According to PBEsol, Si: the Si(001) surface with 1 Ge and 2 Si added, structure d14b3b has a relative energy (starting structure = 0) of -0.44 eV.